* cubic W (Im-3m): PBEsol on rescaled r2SCAN geometries (remark: not checked against measurements) bulk ballistic conductance per unit area along [10-1] at 300 K 0.907 ×10¹⁵ S/m²
* NbSi2 (P6222): RPBE on rescaled r2SCAN geometries (remark: not checked against measurements) bulk ballistic conductance per unit area along [10-10] at 300 K 0.342 ×10¹⁵ S/m²
* PtAl (P213): RPBE on rescaled r2SCAN geometries (remark: not checked against measurements) bulk ballistic conductance per unit area along [10-1] at 300 K 0.226 ×10¹⁵ S/m²
* cubic Ni-Al compound NiAl (Pm-3m): r²SCAN (remark: not checked against measurements) bulk ballistic conductance per unit area along [100] at 300 K 0.988 ×10¹⁵ S/m²
* hexagonal tantalum silicide TaSi2 (P6222): r²SCAN (remark: not checked against measurements) bulk ballistic conductance per unit area along [11-20] at 300 K 0.373 ×10¹⁵ S/m²
* cubic Co (Fm-3m): RPBE on rescaled PBEsol geometries (remark: not checked against measurements) bulk ballistic conductance per unit area along [100] at 300 K 1.64 ×10¹⁵ S/m²
* VSi2 (P6222): r²SCAN (remark: not checked against measurements) bulk ballistic conductance per unit area along [10-10] at 300 K 0.402 ×10¹⁵ S/m²
* TiN (Fm-3m): RPBE on rescaled r2SCAN geometries (remark: not checked against measurements) bulk ballistic conductance per unit area along [111] at 300 K 1.29 ×10¹⁵ S/m²
* cubic Mo-Al compound Mo3Al (Pm-3n): PBEsol + non-self-consistent spin-orbit coupling on rescaled r2SCAN geometries (remark: not checked against measurements) bulk ballistic conductance per unit area along [100] at 300 K 0.554 ×10¹⁵ S/m²
* cubic Ru-Al compound RuAl (Pm-3m): PBEsol on rescaled r2SCAN geometries (remark: not checked against measurements) bulk ballistic conductance per unit area along [110] at 300 K 1.37 ×10¹⁵ S/m²
* tetragonal Cu-Al compound CuAl2 (I4/mcm): r²SCAN (remark: not checked against measurements) bulk ballistic conductance per unit area along [1-1-1] at 300 K 0.955 ×10¹⁵ S/m²
* cubic Ag (Fm-3m): r²SCAN (remark: not checked against measurements) bulk ballistic conductance per unit area along [111] at 300 K 0.865 ×10¹⁵ S/m²
* tetragonal Ti-Al compound TiAl (P4/mmm), indexed in the four-atom cell setting: RPBE on rescaled r2SCAN geometries (remark: not checked against measurements) bulk ballistic conductance per unit area along [11-2] at 300 K 0.798 ×10¹⁵ S/m²
* tetragonal tantalum phosphide TaP (I41md): PBEsol + non-self-consistent spin-orbit coupling on rescaled r2SCAN geometries (remark: not checked against measurements) bulk ballistic conductance per unit area along [110] at 300 K 0.0382 ×10¹⁵ S/m²
* cubic Ta (Im-3m): r²SCAN (remark: not checked against measurements) bulk ballistic conductance per unit area along [011] at 300 K 1.70 ×10¹⁵ S/m²
* cubic Ir-Al compound IrAl (Pm-3m): PBEsol on rescaled r2SCAN geometries (remark: not checked against measurements) bulk ballistic conductance per unit area along [001] at 300 K 0.343 ×10¹⁵ S/m²
* orthorhombic titanium silicide TiSi2 (Fddd), lattice parameters ordered a < b < c: RPBE on rescaled r2SCAN geometries (remark: not checked against measurements) bulk ballistic conductance per unit area along [1-10] at 300 K 0.613 ×10¹⁵ S/m²
* hexagonal tantalum nitride TaN (P-6m2): RPBE on rescaled r2SCAN geometries (remark: not checked against measurements) bulk ballistic conductance per unit area along [11-20] at 300 K 0.0413 ×10¹⁵ S/m²
* cubic Al (Fm-3m): RPBE on rescaled r2SCAN geometries (remark: not checked against measurements) bulk ballistic conductance per unit area along [100] at 300 K 1.53 ×10¹⁵ S/m²
* Cu3Al (Pmmn), with the a axis shorter than b: PBEsol on rescaled r2SCAN geometries (remark: not checked against measurements) bulk ballistic conductance per unit area along [010] at 300 K 0.960 ×10¹⁵ S/m²
* orthorhombic iridium silicide IrSi (Pnma): r²SCAN (remark: not checked against measurements) bulk ballistic conductance per unit area along [010] at 300 K 0.681 ×10¹⁵ S/m²